{"compound": "BaAu11Ga", "space_group": "C2/m, no. 12", "method": "DFT (r2SCAN)", "density [g/cm³]": 15.44, "energy above competing phases [meV/atom]": 19, "cohesive energy [eV/atom]": 3.50, "states at Fermi level [per eV per atom]": 0.26}